compound; space group; case; functional; lowest optical phonon frequency at Γ (imaginary shown as negative) [cm⁻¹]
PtTa; P4/nmm, No. 129; +3% (100) biaxial strain; DFT-PBEsol; 107.0